Compound & Method & log₁₀[k$_{∞}$(100 °C)/(cm³ molec⁻¹ s⁻¹)] & log₁₀[k$_{∞}$(200 °C)/(cm³ molec⁻¹ s⁻¹)] & log₁₀[k$_{∞}$(300 °C)/(cm³ molec⁻¹ s⁻¹)] & log₁₀[k$_{∞}$(400 °C)/(cm³ molec⁻¹ s⁻¹)] \\
\hline
gas-phase abstraction step Al(CH$_{3}$CH(CH$_{3}$)O)(CH$_{3}$)$_{2}$ + CF$_{3}$ → Al(CH$_{3}$C(CH$_{3}$)O)(CH$_{3}$)$_{2}$ + CHF$_{3}$ & transition-state theory with Eckart tunneling on r²SCAN-D4//ωB97X-D3(BJ) & -13.9 & -14.2 & -14.3 & -14.3 \\